r2SCAN+U predicts that Bi₂CoMnO₆ (P2₁/c) has a splitting between the lowest and next conduction bands at the conduction band minimum of 1.37 eV, a smallest separation ΔE_min to the next band for near-edge hole states of 0.00 eV, an effective hole mass mh* along the direction of smallest mass of 1.07 m₀, a highest hole effective mass in any crystal direction of 1.74 m₀, an abs(Ev↑ − Ev↓) of 0.01 eV and an energy separation between the highest and second-highest valence bands at the VBM k-point of 0.14 eV. r2SCAN meta-GGA predicts that ScCrS₃ (P6₃22) has a splitting between the lowest and next conduction bands at the conduction band minimum of 0.70 eV, a smallest separation ΔE_min to the next band for near-edge hole states of 0.12 eV, an effective hole mass mh* along the direction of smallest mass of 0.72 m₀, a highest hole effective mass in any crystal direction of 1.05 m₀, an abs(Ev↑ − Ev↓) of 0.00 eV and an energy separation between the highest and second-highest valence bands at the VBM k-point of 0.18 eV. r2SCAN meta-GGA gives Sr₂MgTeO₆ (R3̄) a splitting between the lowest and next conduction bands at the conduction band minimum of 3.03 eV, a smallest separation ΔE_min to the next band for near-edge hole states of 0.00 eV, an effective hole mass mh* along the direction of smallest mass of 2.02 m₀, a highest hole effective mass in any crystal direction of 2.06 m₀, an abs(Ev↑ − Ev↓) of 0.00 eV and an energy separation between the highest and second-highest valence bands at the VBM k-point of 1.10 eV. r2SCAN meta-GGA gives BiF₃ (R3̄c) a splitting between the lowest and next conduction bands at the conduction band minimum of 0.02 eV, an effective hole mass mh* along the direction of smallest mass of 0.31 m₀, a highest hole effective mass in any crystal direction of 0.31 m₀ and an abs(Ev↑ − Ev↓) of 0.00 eV. r2SCAN+rVV10 predicts that Cd₂AsBr (Pmc2₁) has a splitting between the lowest and next conduction bands at the conduction band minimum of 1.22 eV, a smallest separation ΔE_min to the next band for near-edge hole states of 0.00 eV, an effective hole mass mh* along the direction of smallest mass of 0.34 m₀, a highest hole effective mass in any crystal direction of 3.60 m₀, an abs(Ev↑ − Ev↓) of 0.00 eV and an energy separation between the highest and second-highest valence bands at the VBM k-point of 0.08 eV. r2SCAN meta-GGA predicts that Ca₃Be₃Te₂O₁₂ (Ia3̄d) has a splitting between the lowest and next conduction bands at the conduction band minimum of 0.43 eV, a smallest separation ΔE_min to the next band for near-edge hole states of 0.00 eV, an effective hole mass mh* along the direction of smallest mass of 3.40 m₀, a highest hole effective mass in any crystal direction of 3.40 m₀, an abs(Ev↑ − Ev↓) of 0.00 eV and an energy separation between the highest and second-highest valence bands at the VBM k-point of 0.00 eV. r2SCAN meta-GGA gives BaI₂ (Fm3̄m) a splitting between the lowest and next conduction bands at the conduction band minimum of 1.21 eV, a smallest separation ΔE_min to the next band for near-edge hole states of 0.26 eV, an effective hole mass mh* along the direction of smallest mass of 0.77 m₀, a highest hole effective mass in any crystal direction of 0.77 m₀, an abs(Ev↑ − Ev↓) of 0.00 eV and an energy separation between the highest and second-highest valence bands at the VBM k-point of 0.42 eV. r2SCAN+rVV10 gives CdS (P4/nmm) a splitting between the lowest and next conduction bands at the conduction band minimum of 0.13 eV, a smallest separation ΔE_min to the next band for near-edge hole states of 0.25 eV, an effective hole mass mh* along the direction of smallest mass of 1.09 m₀, a highest hole effective mass in any crystal direction of 1.72 m₀, an abs(Ev↑ − Ev↓) of 0.00 eV and an energy separation between the highest and second-highest valence bands at the VBM k-point of 0.34 eV. Experiment gives CdS (phase not stated) a hole mass of 0.8 m_e (weighted average). r2SCAN+rVV10 gives rock-salt LiH (remark: or more) a splitting between the lowest and next conduction bands at the conduction band minimum of 5.00 eV, a minimum CB to CB+1 separation ΔE_min around the CBM of 5.00 eV, an energy separation between the highest and second-highest valence bands at the VBM k-point of 3.00 eV and a smallest separation ΔE_min to the next band for near-edge hole states of 3.00 eV. r2SCAN+rVV10 predicts that NaAgGaAlO₄ (P3m1) has a splitting between the lowest and next conduction bands at the conduction band minimum of 2.46 eV, a smallest separation ΔE_min to the next band for near-edge hole states of 1.04 eV, an effective hole mass mh* along the direction of smallest mass of 1.91 m₀, an abs(Ev↑ − Ev↓) of 0.00 eV and an energy separation between the highest and second-highest valence bands at the VBM k-point of 1.53 eV. r2SCAN meta-GGA gives ordered Mg₀.₂₅Zn₀.₇₅Se (I4̄2m) a splitting between the lowest and next conduction bands at the conduction band minimum of 1.26 eV, a smallest separation ΔE_min to the next band for near-edge hole states of 0.00 eV, an effective hole mass mh* along the direction of smallest mass of 0.80 m₀, a highest hole effective mass in any crystal direction of 0.80 m₀, an abs(Ev↑ − Ev↓) of 0.00 eV and an energy separation between the highest and second-highest valence bands at the VBM k-point of 0.00 eV. r2SCAN+U gives Tl₂NiGeO₆ (P2₁/c) a splitting between the lowest and next conduction bands at the conduction band minimum of 2.40 eV, a smallest separation ΔE_min to the next band for near-edge hole states of 0.00 eV, an effective hole mass mh* along the direction of smallest mass of 1.76 m₀, a highest hole effective mass in any crystal direction of 15.99 m₀, an abs(Ev↑ − Ev↓) of 0.00 eV and an energy separation between the highest and second-highest valence bands at the VBM k-point of 0.04 eV.